First-principles data

- zinc-blende InP (F-43m), P on In's site next to Se on P's site, charge +1, C3v symmetry: r²SCAN mean separation of the defect's phosphorus atom from 3 neighbouring phosphorus atoms in a cell of 64 lattice sites sampled at one k-point 2.269 angstrom, total spin magnetic moment 0 μ_B